[r²SCAN] YScIn in I4mm, no. 107: average spin moment per Y atom including induced moments = 0.71 μ_B, average spin moment per Sc atom including induced moments = 0.78 μ_B
[r²SCAN] Ti3In in Pm-3m: average spin moment per Ti atom including induced moments = 1.54 μ_B
[r²SCAN] Ta2V3Co in R-3m, no. 166: average spin moment per Co atom including induced moments = 1.52 μ_B
[r²SCAN+U+rVV10] TlAgFe2I8 in C2/m: average spin moment per Fe atom including induced moments = 5 μ_B
[r²SCAN+rVV10] Ag2TcI6 in R-3, no. 148: average spin moment per Tc atom including induced moments = 3 μ_B
[r²SCAN] RbCrS2 in R-3m, no. 166: average spin moment per Cr atom including induced moments = 3 μ_B
[r²SCAN+U] Er5V2O12 in P-1: average spin moment per V atom including induced moments = 0.50 μ_B
[r²SCAN] CuV2S4 in F-43m, no. 216: average spin moment per V atom including induced moments = 1.5 μ_B